Calculations on Ge5Si2 (R3m) (at 6 GPa) with HSE yield a computed energy band gap of 0.92 eV.
With GLLB-SC, we obtain for monoclinic SO3 (P21/c) a computed energy band gap of 8.88 eV.
Calculations on tetragonal Np-Ni-Pb compound NpNi2Pb2 (I4/mmm) with LDA yield a computed energy band gap of 0.00 eV.
With r²SCAN, we obtain for rhombohedral Ru-Ni-Ag-Cu compound RuNi2AgCu4 (R-3m) a computed energy band gap of 0.00 eV.
Calculations on monoclinic Mo-Co-Ni compound Mo5Co3Ni2 (Cm) (at 10 gigapascals) with BLYP yield a computed energy band gap of 0.00 eV.
Calculations on monoclinic C8H18N2Te4 (C2/m) with HSE06+D3(BJ) yield a computed energy band gap of 1.31 eV.
Calculations on chalcopyrite AgAlSe2 (I-42d) (+1% biaxial strain in the (001) plane, other dimensions held) with AM05 yield a computed energy band gap of 1.09 eV. As measured, unstrained AgAlSe2 (chalcopyrite, I-42d) has a band gap of 2.55 eV.
Calculations on trigonal Mn2Cd2SeTe3 (P3m1) with r²SCAN yield a computed energy band gap of 0.90 eV.
Calculations on cinnabar HgTe (ε_[0001] = -2.4%, uniaxial) with GGA-PBEsol yield a computed energy band gap of 0.32 eV. When unstrained HgTe (F-43m) is measured, the band gap is 0.0 eV (300 K).
With r²SCAN, we obtain for monoclinic Al2CuS3I (Cm) (ε_[100] = +1.5%, uniaxial) a computed energy band gap of 2.01 eV.
Calculations on cubic cesium sodium iron bromide Cs2NaFeBr6 (Fm-3m) with HSE (remark: not the ground state) yield a computed energy band gap of 2.21 eV.
Calculations on tetragonal Cr-Pt-In compound CrPt2In (P4/mmm) (biaxially strained by +2.4% in the (001) plane) with r²SCAN yield a computed energy band gap of 0.00 eV.
Calculations on tetragonal Co-Cu-In compound Co4CuIn5 (P4/mmm) with HSE yield a computed energy band gap of 0.00 eV.
Calculations on MgNi2Te3 (P6322) (+1.6% biaxial strain in the (0001) plane) with HSE yield a computed energy band gap of 0.00 eV.
Calculations on tetragonal Ca-Pd-Ag-Sn compound Ca2Pd3AgSn4 (P-4m2) with optB88-vdW yield a computed energy band gap of 0.00 eV.
Calculations on trigonal titanium niobium sulfide TiNb3S8 (P-3m1) with optB88-vdW yield a computed energy band gap of 0.00 eV.
Calculations on monoclinic Sn2H2Cl4 (P21/c) (at 0.5 gigapascals) with HSE yield a computed energy band gap of 4.34 eV.
With WC, we obtain for tetragonal TlCuSeS (P-4) a computed energy band gap of 0.00 eV.
With PBEsol+SOC, we obtain for Zn2SbNi3O8 (R-3m) (remark: not the ground state) a computed energy band gap of 0.00 eV.
With HISS, we obtain for cubic Cu-Ga compound Cu3Ga (Pm-3m) a computed energy band gap of 0.00 eV.
With GGA-PBEsol, we obtain for orthorhombic palladium iron boride PdFe5B2 (Immm) a computed energy band gap of 0.00 eV.
Calculations on rhombohedral BiKSTe (R3m) (R3m ordering, 33% unlike pairs) with HSE (remark: doubtful: a label or description may not fit the structure that was computed) yield a computed energy band gap of 2.02 eV.
With r2SCAN-L, we obtain for PtCuPS2 (Cmc21) (remark: doubtful: the gap is so narrow that the bands may be crossed or inverted) a computed energy band gap of 0.06 eV.
With optB88-vdW, we obtain for monoclinic In2Si2O7 (C2/m) (ε_[001] = +1%, uniaxial) a computed energy band gap of 2.90 eV.